With PET-OMat, by heating in classical dynamics, we obtain for Ba2O6SrU (Fm-3m) (temperature: 2400) a lowest temperature at which the thermally averaged structure changes symmetry on heating in MD with a foundation-model potential of 675 K.

Calculations on Co3Ga4 (I-4m2) (temperature: 1600) with PET-OMat, by heating in classical dynamics yield a lowest temperature at which the thermally averaged structure changes symmetry on heating in MD with a foundation-model potential of 250 K.